Calculated properties

formula; symmetry; functional; result
tetragonal Sc2Ni4ZnGa3; P-4m2, #115; r2SCAN; "unscreened plasma energy of free electrons 4.40 eV; least unscreened plasma energy over polarisations 3.14 eV; lowest plasmon 14.49 eV; plasmonic quality −ε1/ε2 at 633 nm 0.25; sunlight absorbed by an opaque piece 37 %; daylight through a 10 nm film 29 %"
orthorhombic TiNiRhPd; Pmmm, #47; r2SCAN; "absorption of a small sphere in water (400 to 700 nm) 7.0 μm²/μm³; absorption of a small sphere in water (700 to 1350 nm) 2.0 μm²/μm³"
monoclinic Sb2SeS2; C2/m, #12; r2SCAN+rVV10; "electron density of states mass 0.77 m_e; effective density of conduction states at 300 K 1.7e+19 per cm³; distance to the next conduction band 0.12 eV; hole mass 0.65 m_e; hole density of states mass 1.2 m_e; effective density of valence states at 300 K 3.3e+19 per cm³"
cubic SrAlF6; Fm-3m, #225; r2SCAN; "colour CIELAB (L*) 12; colour CIELAB (a*) 2; colour CIELAB (b*) -21; colour CIELAB (C*) 21"
trigonal Y2Bi4S9; P-3c1, #165; r2SCAN; r2SCAN gap without the coupling 1.85 eV
trigonal EuAl2Ge2; P-3m1, #164; r2SCAN; site moments (Eu) 6.79 μB
CuV4Se8; F-43m; r2SCAN; "states at the Fermi level per eV per atom of its element (Cu 3d) 0.89; states at the Fermi level per eV per atom of its element (V 3d) 0.76; states at the Fermi level per eV per atom of its element (Se 4p) 0.40"
Ni2B; I4/mcm; r2SCAN; states at the Fermi level 0.57 per eV per atom